Computed values

r2SCAN predicts that Ga6P5Sb (space group #156) has an average volume per atom of 21.6 Å3/atom.
BEEF-vdW predicts that Mo2SiGe3 (space group #8) (remark: doubtful: the average over energy may be far from the value at the Fermi level itself, and can even change the other way) has a density of states within about 0.2 eV of the Fermi energy of 0.188 states/eV per atom.
LAK predicts that In5PAs3Sb (space group #44) (remark: doubtful: it includes the strain energy of another functional's geometry) has a ΔHf of -0.39 eV per atom.
HSE06 gives RaS2 (space group C2/c) (remark: doubtful) a hole effective mass (harmonic mean over directions) of 1.616 m₀.